LaMgMnSi2 in I-4m2 was studied in DFT-r2SCAN, where its La 5d PDOS at EF (states/eV/La atom) equals 0.43, its La 4f PDOS at EF (states/eV/La atom) equals 0.070, its Mn 3d PDOS at EF (states/eV/Mn atom) equals 0.38 and its Si 3p PDOS at EF (states/eV/Si atom) equals 0.16.
Al1 Ni1 Pt1 Ti1 in F4̄3m was studied in DFT-r2SCAN, where its Ti 3d PDOS at EF (states/eV/Ti atom) equals 1.24, its Ni 3d PDOS at EF (states/eV/Ni atom) equals 1.00, its Pt 5d PDOS at EF (states/eV/Pt atom) equals 0.36 and its Al 3p PDOS at EF (states/eV/Al atom) equals 0.33.
Ir1 Rh2 Ti3 in P4/mmm was studied in DFT-r2SCAN, where its Ti 3d PDOS at EF (states/eV/Ti atom) equals 1.01, its Rh 4d PDOS at EF (states/eV/Rh atom) equals 0.32 and its Ir 5d PDOS at EF (states/eV/Ir atom) equals 0.25.
La1 Pt1 Zn4 in Pmma was studied in DFT-r2SCAN, where its La 5d PDOS at EF (states/eV/La atom) equals 1.18, its La 4f PDOS at EF (states/eV/La atom) equals 0.15, its Pt 5d PDOS at EF (states/eV/Pt atom) equals 0.19 and its Zn 3d PDOS at EF (states/eV/Zn atom) equals 0.009.
Ga3 La3 Ni2 in P6̄2m was studied in DFT-r2SCAN, where its La 5d PDOS at EF (states/eV/La atom) equals 0.76, its La 4f PDOS at EF (states/eV/La atom) equals 0.12, its Ni 3d PDOS at EF (states/eV/Ni atom) equals 0.44, its Ga 4s PDOS at EF (states/eV/Ga atom) equals 0.039 and its Ga 4p PDOS at EF (states/eV/Ga atom) equals 0.68.
Mg12InGa3 in P4/mmm was studied in DFT-r2SCAN, where its In 5s PDOS at EF (states/eV/In atom) equals 0.063, its In 5p PDOS at EF (states/eV/In atom) equals 0.63, its Ga 4s PDOS at EF (states/eV/Ga atom) equals 0.054 and its Ga 4p PDOS at EF (states/eV/Ga atom) equals 0.67.
La2Pt3InGa4 in P-4m2 was studied in DFT-r2SCAN, where its Ga 4p PDOS at EF (states/eV/Ga atom) equals 0.45.
Within DFT-r2SCAN, As2 Rh1 in Pnnm is found to have a Rh 4d PDOS at EF (states/eV/Rh atom) of 0.33, an As 4s PDOS at EF (states/eV/As atom) of 0.017 and an As 4p PDOS at EF (states/eV/As atom) of 0.23.
Within DFT-r2SCAN, Eu1 O4 Re1 in Cmcm is found to have a Eu 5d PDOS at EF (states/eV/Eu atom) of 0.051, a Eu 4f PDOS at EF (states/eV/Eu atom) of 3.51, a Re 5d PDOS at EF (states/eV/Re atom) of 0.76 and an O 2p PDOS at EF (states/eV/O atom) of 0.13.
AgCu2NiCl6 in P-1 was studied in r2SCAN+U, where its Ag 4d PDOS at EF (states/eV/Ag atom) equals 0.34, its Cu 3d PDOS at EF (states/eV/Cu atom) equals 1.37, its Ni 3d PDOS at EF (states/eV/Ni atom) equals 0.039 and its Cl 3p PDOS at EF (states/eV/Cl atom) equals 0.32.
Within DFT-r2SCAN, Au2 Ba8 Rh3 in C2/m is found to have a Ba 5d PDOS at EF (states/eV/Ba atom) of 0.51, a Rh 4d PDOS at EF (states/eV/Rh atom) of 0.13 and an Au 5d PDOS at EF (states/eV/Au atom) of 0.015.
MgGaAl in P-6m2 was studied in DFT-r2SCAN, where its Ga 4s PDOS at EF (states/eV/Ga atom) equals 0.087, its Ga 4p PDOS at EF (states/eV/Ga atom) equals 0.32 and its Al 3p PDOS at EF (states/eV/Al atom) equals 0.31.
C1 Mg1 Ti1 Zr2 in P4/mmm was studied in DFT-r2SCAN, where its Zr 4d PDOS at EF (states/eV/Zr atom) equals 0.32, its Ti 3d PDOS at EF (states/eV/Ti atom) equals 0.67 and its C 2p PDOS at EF (states/eV/C atom) equals 0.035.
Y2Ni3GaSn4 in P-4m2 was studied in DFT-r2SCAN, where its Y 4d PDOS at EF (states/eV/Y atom) equals 0.49, its Ni 3d PDOS at EF (states/eV/Ni atom) equals 0.38, its Ga 4s PDOS at EF (states/eV/Ga atom) equals 0.046, its Ga 4p PDOS at EF (states/eV/Ga atom) equals 0.14, its Sn 5s PDOS at EF (states/eV/Sn atom) equals 0.020 and its Sn 5p PDOS at EF (states/eV/Sn atom) equals 0.24.
Co12 P7 Ti2 in P6̄ was studied in DFT-r2SCAN, where its Ti 3d PDOS at EF (states/eV/Ti atom) equals 0.95, its Co 3d PDOS at EF (states/eV/Co atom) equals 0.44 and its P 3p PDOS at EF (states/eV/P atom) equals 0.12.
Within r2SCAN+rVV10, As1 La4 S3 in I4/mmm is found to have a La 5d PDOS at EF (states/eV/La atom) of 0.70, a La 4f PDOS at EF (states/eV/La atom) of 0.16, an As 4s PDOS at EF (states/eV/As atom) of 0.003, an As 4p PDOS at EF (states/eV/As atom) of 0.11 and a S 3p PDOS at EF (states/eV/S atom) of 0.055.